Calculated properties

The ligand transfer F* + SiI(CH3)3 → I* + SiF(CH3)3, which hands I to a top Li atom (originally bonded to 5 F) on (100) facet of LiF (lateral cell area of 1.18 nm²) was studied in HSE06-D3(BJ)//r2SCAN+rVV10 (remark: not checked against measurements), where its reactant adsorption energy before reaction (negative means binding) equals -0.65 eV, its energy of reaction from the isolated reactants to the adsorbed products, without desorption equals -0.28 eV and its reaction energy from the separated reactants to the separated products, in the surface's lowest form found equals -0.26 eV.

Within rev-vdW-DF2//r2SCAN+rVV10, the etch step HCl(g) → Cl (on 1 Al) + H (on 1 O), with the surface's O-Al and O-Al parted (HCl splitting its H-Cl bond, starting over Al and O) on amorphous Al2O3 with 7.2 × 10¹⁴ F atoms/cm² (periodic slab with a lateral area of 1.11 nm²) (remark: not checked against measurements; one patch of a glass that a learned potential made; the surface is metastable, as it has a lower form) is found to have an E_ads of the reactant (negative if bound) of -0.64 eV.

The etch step (*N)2Si(OH)2 + H2O(g) → (*N)Si(OH)3 + *NH (H2O breaking the Si-N back bond, with a neighbouring group of the surface as the proton's relay; once the site has reacted with 1 H2O) on a-Si3N4 surface model with 4.3 NH2 sites and 4.3 NH sites per nm² (cleavage of the 1.74 Å bond of the Si initially coordinated by O at 1.65 and 1.66 Å and N at 1.74 and 1.74 Å, cell area 1.16 nm²) was studied in HSE06-D3(BJ)//r2SCAN+rVV10 (remark: not checked against measurements; one patch of a glass that a learned potential made; one site of one small amorphous model; the surface is metastable, as it has a lower form), where its E_ads of the reactant (negative if bound) equals -0.70 eV and its energy of reaction from isolated reactants to product at the most favorable site sampled equals -1.38 eV.

Within rev-vdW-DF2//r2SCAN+rVV10, the reaction O-Ta(NtBu)(NEt2)2* + H2O → O-Ta(NtBu)(NEt2)(OH)* + HNEt2 (co-reactant's ligand exchange; following O-H* + Ta(NtBu)(NEt2)3 → O-Ta(NtBu)(NEt2)2* + HNEt2; the grafted Ta is bonded to one O of the surface) on a-Ta2O5 with 4.7 OH/nm² (1.27 nm² slab cell) (remark: not checked against measurements; one patch of a glass that a learned potential made; the starting surface has a lower form) is found to have a reactant adsorption energy (negative if bound) of -0.69 eV, an E_rxn (separated products vs. separated reactants) of -0.38 eV, an energy of reaction from isolated reactants to adsorbed products, before any product desorbs of -1.11 eV and an energy needed to release the adsorbed product into the gas phase of 0.73 eV.

Within HSE06-D3(BJ)//r2SCAN+rVV10, the ligand transfer O* + BBr3 → O-BBr2* + Br*, which hands Br to a top Si atom (originally bonded to 4 O) on amorphous SiO2 with 1.4 free OH per nm² (1.45 nm² cell) (remark: not checked against measurements; one patch of a glass that a learned potential made; the site is in a strained three-membered ring; the surface is metastable, as it has a lower form) is found to have a reactant adsorption energy before reaction (negative means binding) of -0.69 eV and a ΔE from the separated reactants to the product of -2.09 eV.

Within RPBE//r2SCAN+rVV10, the etch step H2O2(g) → H2O (near the surface, with no covalent bond to it) + O (on a further Si), with the surface's Si-Si parted, and Si-H formed (the first reaction of H2O2 near the Si-Si back bond of (*Si)3Si(OH)) on Si(111) with a monolayer of H (one on each outermost Si atom) (periodic slab with a lateral area of 1.15 nm²) (remark: not checked against measurements) is found to have an E_ads of the reactant (negative if bound) of -0.05 eV and a reaction energy ΔE_r (product relative to isolated reactants) of -2.66 eV.

The reaction O-H* + SiH3(NiPr2) → O-SiH3* + HNiPr2 (first ligand exchange) on m-HfO2(-111) surface with mixed hydroxylation, 2.3 bridging and 2.3 terminal OH per nm² (1.31 nm² slab cell) was studied in RPBE//r2SCAN+rVV10 (remark: not checked against measurements), where its reactant adsorption energy (negative if bound) equals 0.42 eV, its E_rxn (separated products vs. separated reactants) equals -0.69 eV and its reaction energy at the most stable site found, from separated reactants to separated products equals -0.34 eV.

The reaction H2S(g) → SH* + H* (dissociative adsorption; SH goes to the Ga atom and H to the As atom) at two bonded surface atoms (bare Ga and bare As) on clean GaAs(110) surface (1.35 nm² slab cell) was studied in RPBE//r2SCAN+rVV10 (remark: not checked against measurements), where its reactant adsorption energy (negative if bound) equals -0.24 eV and its ΔE_rxn from the separated reactants to the product equals -0.32 eV.

The etch step (*Ge)(*Si)(*SiH)GeH + HF(g) → (*Ge)(*Si)GeHF + *SiH2 (HF breaking the Ge-Si dimer bond) on Si0.5Ge0.5(100)-(2×1), with one H on each dimer atom (at the Ge that starts bonded to H at 1.54, Si at 2.40, Si at 2.46 and Ge at 2.44 Å, whose 2.46 Å bond breaks, 1.22 nm² cell) was studied in RPBE//r2SCAN+rVV10 (remark: not checked against measurements; one random arrangement of the alloy), where its E_ads of the reactant (negative if bound) equals 0.03 eV and its reaction energy ΔE_r (product relative to isolated reactants) equals -0.12 eV.

Within RPBE//r2SCAN+rVV10, the reaction Si2H6(g) → SiH3* + SiH3* (dissociative adsorption; SiH3 goes to the Si atom and SiH3 to the C atom) at two bonded surface atoms (bare Si and bare C) on 4H-SiC(11-20) passivated with hydrogen except at the sites involved (periodic cell with a 1.07 nm² cross section) (remark: not checked against measurements) is found to have an E_ads before reaction (negative = bound) of 0.22 eV and a ΔE_rxn (separated reactants → product) of -1.09 eV.

The ligand transfer F* + Si(CH3)4 → CH3* + SiF(CH3)3, which hands CH3 to a top Ga atom (originally bonded to 5 F) on non-crystalline GaF3 (lateral cell area of 1.39 nm²) was studied in ωB97M-V//r2SCAN+rVV10 (remark: not checked against measurements; one site of one small amorphous model), where its reactant adsorption energy before reaction (negative means binding) equals -0.54 eV, its energy of reaction from the isolated reactants to the adsorbed products, without desorption equals -1.02 eV and its reaction energy from the separated reactants to the separated products, in the surface's lowest form found equals -1.32 eV.

Within RPBE//r2SCAN+rVV10, the ligand transfer F* + Htfac → tfac* + HF (tfac = trifluoroacetylacetonate), which hands tfac to a top Ga atom (originally bonded to 3 F and 2 O) on fluorinated (010)-oriented beta-phase Ga2O3, fluorine areal density 11.6×10¹⁴ cm⁻² (lateral cell area of 1.37 nm²) (remark: not checked against measurements; the surface is metastable, as it has a lower form) is found to have a reactant adsorption energy before reaction (negative means binding) of -0.14 eV, a reaction energy at infinite separation of both reactants and products of 0.38 eV and a reaction energy from the separated reactants to the separated products, in the surface's lowest form found of 0.31 eV.

Within rev-vdW-DF2//r2SCAN+rVV10, the reaction WF6 → WF5* + F* (dissociative adsorption) on bare Cu2O(111) (periodic cell with a 1.24 nm² cross section) (remark: not checked against measurements; includes a rearrangement of the surface; other bonds change too) is found to have an E_ads before reaction (negative = bound) of -1.04 eV.

Within HSE06-D3(BJ)//r2SCAN+rVV10, the ligand transfer F* + BCl3 → Cl* + BFCl2, which hands Cl to a top Sc atom (originally bonded to 5 F; already with 2 Cl in place of as many F) on fivefold site of ScF3(100) (lateral cell area of 1.62 nm²) (remark: not checked against measurements) is found to have a reactant adsorption energy before reaction (negative means binding) of -1.27 eV.

The reaction Pt(MeCp)Me3 → Pt(MeCp)Me2* + Me* (dissociative adsorption) on unpassivated Cu(111) surface (0.88 nm² slab cell) was studied in rev-vdW-DF2//r2SCAN+rVV10 (remark: not checked against measurements), where its reactant adsorption energy (negative if bound) equals -0.35 eV and its reaction energy for the lowest-energy site found, from separated reactants to product equals -0.77 eV.

The ligand transfer F* + HBr → Br* + HF, which hands Br to a top Zr atom (originally bonded to 6 F) on β-ZrF4(100) surface (lateral cell area of 1.54 nm²) was studied in RPBE//r2SCAN+rVV10 (remark: not checked against measurements), where its reactant adsorption energy before reaction (negative means binding) equals 0.25 eV, its reaction energy at infinite separation of both reactants and products equals 0.42 eV, its energy of reaction from the isolated reactants to the adsorbed products, without desorption equals 0.46 eV and its energy of the desorbed gaseous product relative to its adsorbed state equals -0.03 eV.

Within HSE06-D3(BJ)//r2SCAN+rVV10, the reaction Zr(NMe2)4 → Zr(NMe2)3* + NMe2* (dissociative adsorption) on bare Ge(100), with buckled dimers (p(2×2)) (1.28 nm² slab cell) (remark: not checked against measurements) is found to have a reactant adsorption energy (negative if bound) of -3.10 eV, a ΔE_rxn from the separated reactants to the product of -2.88 eV and a reaction energy for the lowest-energy site found, from separated reactants to product of -3.06 eV.

Within rev-vdW-DF2//r2SCAN+rVV10, the etch step SF6(g) → F (on 2 Au) + SF5 (on 2 Au), where the SF5 is held only through its F, with no bond from its S to the surface (SF6 breaking its S-F bond) on (111)-oriented gold with a clean surface (lateral cell area of 1.16 nm²) (remark: not checked against measurements) is found to have a reactant adsorption energy before reaction (negative means binding) of -0.17 eV and a ΔE from the separated reactants to the product of 0.13 eV.

The ligand transfer F* + Zn(CH3)2 → CH3* + ZnF(CH3), which hands CH3 to the added Al atom (originally bonded to 5 F) on α-AlF3(01-12) + 1 AlF3 (lateral cell area of 1.92 nm²) was studied in HSE06-D3(BJ)//r2SCAN+rVV10 (remark: not checked against measurements), where its reactant adsorption energy before reaction (negative means binding) equals -0.92 eV, its reaction energy at infinite separation of both reactants and products equals 0.64 eV, its energy of reaction from the isolated reactants to the adsorbed products, without desorption equals -0.83 eV and its energy of the desorbed gaseous product relative to its adsorbed state equals 1.46 eV.

Within r2SCAN+rVV10, the ligand transfer F* + WCl6 → Cl* + WFCl5, which hands Cl to a top Hf atom (originally bonded to 6 F) on (100) facet of HfF4 (lateral cell area of 1.52 nm²) (remark: not checked against measurements) is found to have a reactant adsorption energy before reaction (negative means binding) of -0.90 eV, a reaction energy at infinite separation of both reactants and products of -0.02 eV, an energy of reaction from the isolated reactants to the adsorbed products, without desorption of -0.89 eV and an energy of the desorbed gaseous product relative to its adsorbed state of 0.86 eV.

Within r2SCAN+rVV10, the etch step PF3(g) → F (on 3 Y) + PF2 (on 1 O and 1 Y) (PF3 breaking its P-F bond) on clean bixbyite-type Y2O3(111) (periodic slab with a lateral area of 1.94 nm²) (remark: not checked against measurements; the adsorbed state is a chemically bound adduct; the path starts from an adduct) is found to have an E_ads of the reactant (negative if bound) of -1.18 eV.

Within r2SCAN+rVV10, the reaction Zn(CH3)2(g) → ZnCH3* + CH3* (dissociative adsorption; ZnCH3 goes to the Sb atom and CH3 to the Ga atom) at two bonded surface atoms (bare Ga and bare Sb) on clean GaSb(110) (1.58 nm² cell) (remark: not checked against measurements) is found to have a reactant adsorption energy (negative if bound) of -0.70 eV and a ΔE_rxn from the separated reactants to the product of -1.20 eV.

Within rev-vdW-DF2//r2SCAN+rVV10, the reaction OH* + MeOH → OMe* + H2O (surface group's replacement) on a-InGaZnO4 (6.9 OH/nm²) (periodic cell with a 1.16 nm² cross section) (remark: not checked against measurements; one patch of a glass that a learned potential made) is found to have an E_ads before reaction (negative = bound) of -0.89 eV, an energy of reaction ΔE_r (reactants and products both separated) of 0.07 eV, a reaction energy from separated reactants to separated products at the most favorable site found of -0.05 eV, an E(adsorbed products before desorption) − E(separated reactants) of -0.63 eV and an energy change on desorption of the product molecule (adsorbed → gas) of 0.69 eV.

Within RPBE//r2SCAN+rVV10, the reaction N-H* + TiCl4 → N-TiCl3* + HCl (first ligand exchange) on GaN(10-10), with one NH2 on each top Ga and one H on each top N (0.99 nm² cell) (remark: not checked against measurements) is found to have an E_ads before reaction (negative = bound) of -0.18 eV, an energy of reaction ΔE_r (reactants and products both separated) of 0.48 eV, an E(adsorbed products before desorption) − E(separated reactants) of 0.45 eV and an energy change on desorption of the product molecule (adsorbed → gas) of 0.03 eV.